| crystal | symmetry | functional | remark | result |
|---|---|---|---|---|
| Ag$_2$CuIn | No. 123 | GGA-PBEsol | - | elastic stiffness constant C$_{13}$ 96.00 GPa; elastic stiffness constant C$_{33}$ 135.2 GPa; elastic stiffness constant C$_{44}$ 45.32 GPa; Hill-averaged Poisson ratio 0.380 |
| K$_3$ClI$_2$ | No. 164 | r²SCAN | - | atomic volume 39.7 Å³/atom |
| PtAg$_3$ | No. 12 | N12 | without LO-TO splitting | maximum zone-center phonon frequency (no LO-TO splitting) 183 cm-1 |
| LaAgGa$_2$Al | No. 119 | LDA | - | DOS near E$_F$ (about ±0.2 eV) 0.236 states/eV per atom |
| BaSrLi | No. 107 | r²SCAN+rVV10 | doubtful | average Fermi velocity 2.822 10⁵ m/s |
| Ga$_4$Al$_3$PAs$_6$ | No. 160 | GGA-PBEsol | - | min. optical phonon freq. at Γ (imag. as negative) 36.05 cm-1 |
| Ti$_2$HfZn | No. 139 | LDA | - | formation energy from the elements -0.11 eV per atom |
| HfTi$_2$SiC$_4$ | No. 156 | GLLB-SC | - | harmonic mean of the directional hole effective masses 1.840 m0 |